Simulation summary

In3Al3N4P2 in Cm by DFT (PBEsol) -> D(E) averaged from about 0.4 eV below to about 0.4 eV above EF 0.080 states/eV per atom